DFT results

| crystal | space group | system | theory | result |
|---|---|---|---|---|
| MnNiP | P-62m | - | SevenNet-0 (machine-learned potential) | cell volume per atom 11 A^3/atom |
| Li8HfO6 | R-3 | at 12 GPa | PET-MAD-S 1.6 (machine-learned potential) | cell volume per atom 8 A^3/atom |
| HfZrGeO6 | P3m1 | - | vdW-DF-cx | hole effective mass (harmonic mean over directions) 0.976 m₀ |
| TiNbS4 | P-6m2 | - | PBE+rVV10L | average DOS within approximately ±0.2 eV of the Fermi level 0.536 states/eV per atom |